Calculated properties

When Ag₃AsSe₄ (P4̄3m) (ε_biax = -0.8% in the (111) plane) is calculated with r2SCAN meta-GGA, the E_strain is 0.688 meV per atom and the average in-plane stress (tensile positive) is -0.523 GPa.

When BaZnO₂ (barium zincate) (P3₁21) (-3.6% strain along the [0001] axis, no transverse cell relaxation) is calculated with r²SCAN+SOC, the E_strain is 9.612 meV per atom and the σ_uniaxial (tensile > 0) is -5.228 GPa.

When zinc-blende beryllium sulfide (ε_biax = +1% in the (110) plane) is calculated with r2SCAN meta-GGA, the E_strain is 2.013 meV per atom and the average in-plane stress (tensile positive) is 2.203 GPa.

We ran r²SCAN+D3(BJ) on Mo₃SSe₄Te (Cm) ((100) in-plane biaxial strain of -3.6%, no out-of-plane cell relaxation) (remark: doubtful: two programs disagree under rVV10) and found that its E_strain is 30.93 meV per atom.

We ran PET-OMat-S (machine-learned potential) on Au₂In₂BiSb (P4̄m2) (ε_biax = +2% in the (001) plane) and found that its E_strain is 4.004 meV per atom and its average in-plane stress (tensile positive) is 1.187 GPa.

We ran AM05+U on O3-NaCoO2 (R-3m) (+2% biaxial strain in the (0001) plane, other dimensions held) and found that its E_strain is 8.778 meV per atom and its average in-plane stress (tensile positive) is 7.674 GPa.

We ran GFN1-xTB (tight binding) on In₂Ga₂N₃As (Pmm2) ((010) in-plane biaxial strain of +3.6%, no out-of-plane cell relaxation) and found that its E_strain is 22.34 meV per atom and its average in-plane stress (tensile positive) is 5.390 GPa.

We ran MACE-MPA-0 (machine-learned potential) on Ba₃SrNb₂O₉ (P3̄m1) (uniaxial strain ε = +3% along [112̄0]) and found that its E_strain is 5.763 meV per atom and its σ_uniaxial (tensile > 0) is 3.707 GPa.